Crystal	Symmetry	System	Method	Remark	Total magnetic moment per atom [μB/atom]
Ti6TaCo5	Immm, orthorhombic	(001) surface, d_slab = 6.3 Å	DFT-PBEsol	-	0.0
Mn2Fe3Al4	P-3m1, trigonal	-	DFT-PBEsol	-	0.7
Mn3Ni	I4/mmm, tetragonal	-	DFT-PBEsol	doubtful	0.3
MnFe3Co2	Cmmm, orthorhombic	-	PBEsol+SOC	-	2.1
Rh2CoAl	Fm-3m, cubic	(110) surface, d_slab = 8.3 Å	DFT (LDA)	-	0.7
Ca2CrNbO6	P21/c, monoclinic	(010) surface, d_slab = 5.5 Å	DFT-PBEsol	not the ground state	0.3
CoPt3Ni2	C2/m	(100) surface, 12.9 Å film	PBEsol+SOC	-	0.7
UFe4Sn2	P42/mnm, tetragonal	(100) surface, d_slab = 10.6 Å	DFT-r2SCAN	doubtful	0.8
Co3Si	Cmcm, orthorhombic	-	BLYP	-	0.7
Cr2Se2ClI	Pmm2, orthorhombic	two-dimensional (2D) nanosheet, layer count 1	DFT-HSE06	-	1.0
RhNiCu2	R-3m, rhombohedral	(11-20) surface, d_slab = 6.4 Å	DFT-HSE06	-	0.4
Pr2O2Te	I4/mmm	-	MS-B86bl	-	0.8